formula & space group & functional & remark & result \\
\hline
Sr2CoN2 & I4/mmm & r2SCAN meta-GGA & - & largest atomic moment 2.06 μB; magnetisation 0.00 T; lead of parallel spins over the best other order -11 meV per magnetic atom \\
La2GdN3 & P-3m1 & r2SCAN meta-GGA & - & largest atomic moment 6.94 μB; magnetisation 0.78 T; lead of parallel spins over the best other order 0.0 meV per magnetic atom \\
Co5(PO4)3 & C2 & r2SCAN meta-GGA & - & largest atomic moment 2.53 μB; magnetisation 0.00 T; size of the spin polarisation at Fermi level 0.0 %; lead of parallel spins over the best other order -36 meV per magnetic atom \\
Sr4FeO5 & Pmn2_1 & r²SCAN+U & - & largest atomic moment 3.29 μB; magnetisation 0.00 T; lead of parallel spins over the best other order -64 meV per magnetic atom \\
Cs2VO3 & Cmcm & r²SCAN+U & the magnetic order is undecided & largest atomic moment 0.75 μB; magnetisation 0.10 T; lead of parallel spins over the best other order 0.0 meV per magnetic atom \\
Fe3CrO6 & Cm & r2SCAN meta-GGA & - & largest atomic moment 3.72 μB; magnetisation 0.22 T; lead of parallel spins over the best other order -284 meV per magnetic atom \\
Co3PtN & P3m1 & r2SCAN meta-GGA & the magnetic order is undecided & largest atomic moment 2.13 μB; magnetisation 0.00 T; size of the spin polarisation at Fermi level 0.0 %; lead of parallel spins over the best other order -1 meV per magnetic atom \\
CoMnCrO4 & Imma & r²SCAN+U & - & largest atomic moment 3.96 μB; magnetisation 0.00 T; lead of parallel spins over the best other order -17 meV per magnetic atom \\